Calculated properties

r²SCAN gives the (100) surface plane of Cu₂InGaSe₂Te₂ in No. 5 (thickness t = 11.8 Å) an ionization energy of 4.9 eV. SG4 predicts that the (001) surface plane of NbNiAs in No. 62 (thickness t = 7.2 Å) has an electron work function of 3.8 eV.